{"formula": "adsorbed cyclo[CCCHCHCH] on the Si-terminated NbSi₂(101̄2) surface", "xc": "r2SCAN+rVV10//rev-vdW-DF2", "remark": "the same calculation in rev-vdW-DF2 missed its lab check; the surface itself rearranges", "ΔE_f [CH₄(g)/H₂(g) reference] [eV]": 5.66}
{"formula": "amorphous In₂O₃ containing an O_i defect", "case": "site that forms a peroxide in charge state 0, with O–In bond lengths of 2.12 and 2.20 Å for one O and 2.17 and 2.21 Å for the other, E_F at the CBM, referenced to ½O₂", "xc": "HSE06", "remark": "a learned potential made the glass; not checked against measurements, and a related check on crystals missed; one site in one model", "energy required to form the defect in charge state 0 [eV]": 0.98, "energy required to form the defect in charge state -2 [eV]": 0.52}
{"formula": "cyclo[C(CH₃)(SiCl₂)CHCHCHCH] on Si-terminated PtSi(011) (axes b < a < c)", "xc": "r2SCAN+rVV10//rev-vdW-DF2", "remark": "the same calculation in rev-vdW-DF2 missed its lab check", "formation energy ΔE_f with respect to gaseous CH₄, SiH₄, HCl and H₂ [eV]": 2.79}
{"formula": "Cl interstitial in an amorphous In-Zn mixed oxide (In:Zn = 5:1 by moles of metal)", "case": "at a site where it rests at charge -1 as a chloride ion, with Cl bonded to Zn at 2.41 Å, Zn at 2.42 Å, In at 2.83 Å, Fermi level at the conduction band minimum, against ½Cl2", "xc": "HISS", "remark": "a learned potential made the glass; not checked against measurements; one site in one model", "energy required to form the defect in charge state -1 [eV]": -1.53}
{"formula": "F_i in a-In-Ga-Zn-O (In:Ga:Zn = 5:1:6)", "case": "site where it relaxes to a fluoride ion in the -1 charge state, F coordinated to In (2.09 Å) and Zn (2.09 Å), Fermi level at the CBM, relative to ½F₂", "xc": "r2SCAN", "remark": "a learned potential made the glass; not checked against measurements; one site in one model", "energy required to form the defect in charge state -1 [eV]": -2.97}
{"formula": "fluorine substituting for oxygen in amorphous indium gallium zinc oxide (In:Ga:Zn = 1:3:2)", "case": "site-averaged, E_F at the CBM, relative to ½F₂ and ½O₂", "xc": "HISS", "remark": "a learned potential made the glass; not checked against measurements", "energy required to form the defect in charge state +1 [eV]": 0.22}
{"formula": "cyclo[CCCHCHCHCH] adsorbed on Mo(111)", "xc": "optB88-vdW//rev-vdW-DF2", "remark": "the same calculation in rev-vdW-DF2 missed its lab check", "ΔE_f [CH₄(g)/H₂(g) reference] [eV]": 5.15}
{"formula": "W(110) with adsorbed cyclo-CH₂CH₂CHCHCH", "xc": "optB88-vdW//rev-vdW-DF2", "remark": "the same calculation in rev-vdW-DF2 missed its lab check", "ΔE_f [CH₄(g)/H₂(g) reference] [eV]": 3.48}
{"formula": "substitutional nitrogen impurity (N_O) in an amorphous oxide of In and Ga in the atomic ratio 1:2", "case": "O position with first-shell Ga at 1.84, 1.88 Å and In at 2.17 Å in the undefected host, E_F at the CB minimum, (1/2)N₂ and (1/2)O₂ as energy references", "xc": "r2SCAN", "remark": "a learned potential made the glass; not checked against measurements, and a related check on crystals missed; a single hole may be bound too weakly; one site in one model", "energy required to form the defect in charge state 0 [eV]": 4.67}
{"formula": "atomic H adsorbed on Ir(111) precovered with 1.9 (MeCp) per nm²", "case": "surface cell area 1.61 nm²", "xc": "rev-vdW-DF2", "remark": "this method missed its lab check on clean surfaces", "reaction energy of formation from gaseous H₂ [eV]": -0.44}
{"formula": "a-Al₂O₃/a-SiO₂ interface with a nearby oxygen vacancy", "case": "3.7 Å into a-Al₂O₃ from interface 1, 3 Al neighbors, E_F = E_VBM(a-Al₂O₃), O₂ molecule reference", "xc": "HISS", "remark": "one site in one model; includes a wider rearrangement of the stack; not converged with the cell's size; a lower structure may be missing; not checked against measurements", "formation energy of the +2 charge state [eV]": -1.66}
{"formula": "CH₂NCH₂ on the Ni/Si-terminated (111) surface of NiSi", "xc": "optB88-vdW//rev-vdW-DF2", "remark": "the same calculation in rev-vdW-DF2 missed its lab check", "ΔE_f (vs. CH₄(g), NH₃(g), H₂(g)) [eV]": 1.14}
{"formula": "N on O's site in amorphous In-Ga-Zn oxide (In:Ga:Zn = 2:2:1)", "case": "at an O site originally bonded to Ga at 1.86 Å, In at 2.09 Å, In at 2.23 Å, Fermi level at the conduction band minimum, against ½N2 and ½O2", "xc": "HISS", "remark": "a learned potential made the glass; not checked against measurements, and a related check on crystals missed; one site in one model", "energy required to form the defect in charge state -1 [eV]": 3.61}
{"formula": "O interstitial in an amorphous In-Zn mixed oxide (In:Zn = 2:1 by moles of metal)", "case": "at a site where it rests at charge 0 as a peroxide ion, with O bonded to In at 2.21 Å, In at 2.27 Å, In at 2.27 Å, and O bonded to In at 2.09 Å, In at 2.36 Å, In at 2.64 Å, Fermi level at the conduction band minimum, against ½O2", "xc": "r2SCAN", "remark": "a learned potential made the glass; not checked against measurements, and a related check on crystals missed; a single hole may be bound too weakly; one site in one model", "energy required to form the defect in charge state -1 [eV]": 0.26}
{"formula": "AlF₂ adsorbed on the Rh (211) facet", "xc": "rev-vdW-DF2", "remark": "this method missed its lab check", "formation energy with Al(s), HF(g) and H₂(g) as reference states [eV]": -4.49}
{"formula": "CH₃N(CH₃)CHCH(CH₃)O* on Si-terminated NiSi₂(111)", "xc": "optB88-vdW//rev-vdW-DF2", "remark": "the same calculation in rev-vdW-DF2 missed its lab check", "formation energy ΔE_f with respect to gaseous CH₄, H₂O, NH₃ and H₂ [eV]": 3.33}
{"formula": "SiHN(CH₃)₂ adsorbate on a Sc/Si-terminated ScSi(010) slab (bulk axes c < a < b)", "xc": "r2SCAN+rVV10//rev-vdW-DF2", "remark": "the same calculation in rev-vdW-DF2 missed its lab check; the program warned about an electronic state", "formation energy ΔE_f with respect to gaseous CH₄, NH₃, SiH₄ and H₂ [eV]": 0.54}
{"formula": "F on O's site in amorphous Ga-Zn oxide (Ga:Zn = 1:1)", "case": "at an O site originally bonded to Ga at 1.91 Å, Zn at 1.98 Å, Zn at 2.00 Å, Zn at 2.02 Å, Fermi level at the conduction band minimum, against ½F2 and ½O2", "xc": "r2SCAN", "remark": "a learned potential made the glass; not checked against measurements; one site in one model", "energy required to form the defect in charge state +1 [eV]": -0.86}
{"formula": "Rh(C₂H₄)₂ adsorbed at the Si-terminated (011) face of MnP-structured RhSi, with axes b < a < c", "xc": "r2SCAN+rVV10//rev-vdW-DF2", "remark": "the same calculation in rev-vdW-DF2 missed its lab check", "formation energy with Rh(s), CH₄(g) and H₂(g) as reference states [eV]": 2.96}
{"formula": "interstitial O in amorphous InGaZnO4 of low density (5.53 g/cm³)", "case": "at a site where it rests at charge 0 as a peroxide ion, with O bonded to Zn at 1.96 Å, In at 2.13 Å, and O bonded to In at 2.18 Å, In at 2.24 Å, In at 2.33 Å, Fermi level at the conduction band minimum, against ½O2", "xc": "DD-PBE0", "remark": "a learned potential made the glass; not checked against measurements, and a related check on crystals missed; a single hole may be bound too weakly; one site in one model; includes a lasting rearrangement of the glass", "energy required to form the defect in charge state -1 [eV]": 0.17}
{"formula": "O interstitial in an amorphous In-Ga mixed oxide (In:Ga = 1:1 by moles of metal)", "case": "at a site where it rests at charge 0 as a peroxide ion, with O bonded to In at 2.19 Å, In at 2.24 Å, Ga at 2.33 Å, and O bonded to Ga at 1.87 Å, In at 2.36 Å, Fermi level at the conduction band minimum, against ½O2", "xc": "HSE06", "remark": "a learned potential made the glass; not checked against measurements, and a related check on crystals missed; a single hole may be bound too weakly; one site in one model", "energy required to form the defect in charge state -1 [eV]": 0.51}
{"formula": "SiH₃SiH₂ adsorbed on the Ru (0001) facet", "xc": "optB88-vdW//rev-vdW-DF2", "remark": "the same calculation in rev-vdW-DF2 missed its lab check; an adsorbate has partly split; some starts fell apart, so it may be short-lived", "ΔE_f [SiH₄(g)/H₂(g) reference] [eV]": -4.14}
{"formula": "interstitial oxygen near the interface between SiO₂ and Si(110)", "case": "7.9 Å into the Si from interface 1, bonded to 2 Si at charge 0, Fermi level at the VBM of Si, against O2 molecules", "xc": "HISS", "remark": "one site in one model; not checked against measurements", "formation energy of the 0 charge state [eV]": -2.84}
{"formula": "CoH on the Co/Si-terminated (100) surface of CoSi", "xc": "rev-vdW-DF2", "remark": "this method missed its lab check", "formation energy with respect to solid Co and gas-phase H₂ [eV]": 0.48}